Calculated properties

SnF₄(001), reaction SnBr3* + F* + HBr(g) → SnBr4* + HF(g) at a top Sn atom (originally bonded to 6 F), cell area 1.65 nm² by ωB97M-V//r²SCAN+rVV10 (remark: not checked against measurements; a state may be metastable) → reaction energy of the ligand uptake step 0.00 eV
rutile SnO₂(110) fluorinated to a coverage of 9.3 F atoms/nm², reaction Sn(CH3)2* + F* + CH4(g) → Sn(CH3)3* + HF(g) at a top Sn atom (originally bonded to 5 O and 1 F), cell area 1.29 nm² by RPBE//r²SCAN+rVV10 (remark: not checked against measurements; a state may be metastable; sensitive to the slab's thickness) → reaction energy of the ligand uptake step 1.02 eV